compound, case, functional, remark, result
atomic Ni adsorbed on the Si-terminated (101) facet of NiSi (structure type MnP), lowest-energy surface reconstruction found within the (1×1) cell, r2SCAN, not checked against measurements; may depend on the cell's size; this form of the face wouldn't be stable in equilibrium, "Vineyard prefactor for hopping across [010] 8.7 THz; magnitude of the imaginary frequency at the saddle point, across [010] 3.4 THz"
"hydroxylated monoclinic ZrO2(-111), with 4.5 bridging OH per nm²", "reaction C4H10O3P* + H2 → BuPO3H2 + H* at a full inhibitor layer of butylphosphonic acid (bound by BuPO3H2 + OH* → PC4H10O3* + H2O; 4.5 per nm²), 1.33 nm² cell", r2SCAN+rVV10, this method missed its lab check on layers' densities and losses; an unconfirmed saddle; the reference surface relaxed to a lower form; the saddle may be that of another motion, transition-state energy relative to the adsorbed state 2.80 eV; E_TS relative to the separated reactants 2.74 eV